formula  space group  theory  remark  mixing enthalpy with respect to Fm-3m K2SeBr6 and Fm-3m Rb2SeBr6 [meV per atom]
Br12 K3 Rb1 Se2  P-4m2, No. 115  PET-OMat-S (machine-learned potential)  doubtful: the cell and its end members may not have kept one structure  0.268